Calculated properties

carbon (Fd-3m), hydrogen interstitial defect neighboring arsenic on a lattice site (H_i–As_C), spin magnetic moments of 1 and 0 μB in charge states +1 and 0, respectively, metastable in charge state +1 by DD-r2SCAN (remark: the pair isn't bound at some charges; such values missed their lab check) → vertical emission energy if radiative (electron capture at charge +1) 2.89 eV, vertical photoionization energy (electron release from charge 0) 3.86 eV, vertical emission energy if radiative (hole capture at charge 0) 1.72 eV, vertical photoionization energy (hole release from charge +1) 2.70 eV
cubic yttrium sesquioxide, cobalt atom occupying an yttrium lattice site (Co_Y), Y site, CN = 6 (O), d_avg = 2.28 Å, M = 4 μB (q = 0), 3 μB (q = -1) by DFT-HSE06 (remark: the host also self-traps holes; such energies were too low in their lab check) → vertical emission energy if radiative (hole capture at charge -1) 0.94 eV, vertical photoionization energy (hole release from charge 0) 3.28 eV
elemental silicon, carbon on a lattice site neighboring bismuth on a lattice site (C_Si–Bi_Si), total magnetic moment 0 μB for q = +1 and 1 μB for q = 0 by DFT-HSE06 (remark: such energies were too low in their lab check) → vertical emission energy if radiative (electron capture at charge +1) 0.18 eV, vertical photoionization energy (electron release from charge 0) 0.69 eV, vertical emission energy if radiative (hole capture at charge 0) 0.45 eV, vertical photoionization energy (hole release from charge +1) 0.96 eV
monoclinic ZrO2 (P21/c), Nb on Zr's site, net spin 0 μB at charge +1 and 1 μB at charge 0 by HISS (remark: the host also self-traps holes; such values missed their lab check) → vertical emission energy if radiative (hole capture at charge 0) 3.19 eV, vertical photoionization energy (hole release from charge +1) 5.20 eV
MgO (Fm-3m), Co on Mg's site, net spin 3 μB at charge 0 and 2 μB at charge -1 by DFT-r2SCAN (remark: such energies were too low in their lab check) → vertical emission energy if radiative (electron capture at charge 0) 0.45 eV, vertical photoionization energy (electron release from charge -1) 2.78 eV, vertical emission energy if radiative (hole capture at charge -1) 2.91 eV, vertical photoionization energy (hole release from charge 0) 5.24 eV
monoclinic hafnium(IV) oxide (P2_1/c), oxygen monovacancy neighboring a carbon atom occupying an oxygen lattice site (V_O–C_O), first O site 4-coordinate by Hf, mean 2.20 Å, second O site 3-coordinate by Hf, mean 2.08 Å, spin-only moments 0 μB (charge +2) and 1 μB (charge +1), charge +1 in a higher-lying local minimum by DD-r2SCAN (remark: it has rearranged away from the named sites; one charge is never the lowest (negative U); the host also self-traps holes; such values missed their lab check) → vertical emission energy if radiative (hole capture at charge +1) 3.47 eV, vertical photoionization energy (hole release from charge +2) 6.11 eV
gallium mononitride, nitrogen monovacancy neighboring a manganese atom occupying a gallium lattice site (V_N–Mn_Ga), total magnetic moment 3 μB for q = +2 and 4 μB for q = +1 by HISS (remark: a lower electronic state was found; such values missed their lab check) → vertical emission energy if radiative (electron capture at charge +2) 2.50 eV, vertical photoionization energy (electron release from charge +1) 4.03 eV, vertical photoionization energy (hole release from charge +2) 1.56 eV
c-boron nitride, boron monovacancy (V_B), total magnetic moment 1 μB for q = -2 and 0 μB for q = -3 by DD-r2SCAN (remark: such values missed their lab check) → vertical emission energy if radiative (electron capture at charge -2) 2.12 eV, vertical photoionization energy (electron release from charge -3) 3.37 eV, vertical emission energy if radiative (hole capture at charge -3) 3.31 eV, vertical photoionization energy (hole release from charge -2) 4.56 eV
anatase titanium(IV) oxide (I4_1/amd), vanadium atom occupying a titanium lattice site, total magnetic moment 1 μB for q = 0 and 2 μB for q = -1 by DD-r2SCAN (remark: the host also self-traps holes; such values missed their lab check) → vertical emission energy if radiative (hole capture at charge -1) 2.07 eV
ordered Hf0.5Zr0.5O2 (Pc), hydrogen interstitial defect neighboring a tungsten atom occupying a hafnium lattice site (H_i–W_Hf), spin magnetic moments of 1 and 2 μB in charge states 0 and -1, respectively, metastable in charge state 0 by DFT-r2SCAN (remark: such energies were too low in their lab check) → vertical emission energy if radiative (electron capture at charge 0) 0.25 eV, vertical photoionization energy (electron release from charge -1) 2.25 eV
4H-carborundum, carbon monovacancy neighboring a scandium atom occupying a silicon lattice site (V_C–Sc_Si), at the h site of C and the k site of Si, spin moment 0 μB in charge state +1 and 1 μB in charge state 0 by DFT-HSE06 (remark: such energies were too low in their lab check) → vertical emission energy if radiative (electron capture at charge +1) 1.13 eV, vertical photoionization energy (electron release from charge 0) 2.10 eV, vertical emission energy if radiative (hole capture at charge 0) 1.04 eV, vertical photoionization energy (hole release from charge +1) 2.01 eV
low quartz (silicon(IV) oxide), zirconium atom occupying a silicon lattice site neighboring an aluminum atom occupying a silicon lattice site (Zr_Si–Al_Si), spin magnetic moments of 2 and 1 μB in charge states +1 and 0, respectively, metastable in charge state 0 by HISS (remark: it has rearranged away from the named sites; the same atoms are lower as another defect; such values missed their lab check) → vertical emission energy if radiative (electron capture at charge +1) 5.37 eV, vertical photoionization energy (hole release from charge +1) 3.61 eV